Simulation summary

amorphous InGaZnO4, Zn atom (bonded to 4 O; 2.55 Å from the defect) at an O vacancy holding one H (charge -1; as H on metal; the missing O was bonded to 1 In, 1 Ga and 1 Zn; nearest metals In at 1.6 Å, Ga at 1.7 Å, Zn at 2.5 Å, Zn at 2.7 Å and Ga at 3.7 Å) by HSE06 on r²SCAN geometries (remark: such values missed their lab check; a learned potential made the glass; metals trap two of the electrons, and in HSE06 such forms are almost never as stable as charge +1) -> ⁶⁷Zn NQCC (C_Q) 35.2 MHz